DFT results

formula & space group & method & remark & average DOS within approximately ±0.2 eV of the Fermi level [states/eV per atom] \\
\hline
Sn$_8$PdNi & C222, orthorhombic & r2SCAN & doubtful: the k-mesh, or the interpolation on it, may be too coarse & 0.333 \\